Calculated properties

| crystal | space group | functional | result |
|---|---|---|---|
| NaAl3Si3O11 | P21/c | HSE06 | calculated electronic band gap 5.2 eV |
| manganese gallium germanide (MnGaGe) | P4/nmm | r²SCAN | shear modulus 44 GPa; modulus of elasticity 110 GPa |
| lutetium molybdenum sulfide (LuMo<sub>6</sub>S<sub>8</sub>) | R-3 | GGA-PBEsol | logarithmically averaged phonon energy ħω_log 4.4 meV; London penetration depth λ<sub>L</sub> in the clean limit 166 nm; intrinsic coherence length ξ<sub>0</sub> 89 nm; relative width of the superconducting gap distribution on the Fermi surface 58 %; λ × mean-squared phonon energy 322 meV² |
| silver indium gallium telluride (Ag<sub>2</sub>InGaTe<sub>4</sub>) | I-4 | the RPA on the volume (on r2SCAN's orbitals) | RPA atomic volume 31.73 Å³ per atom |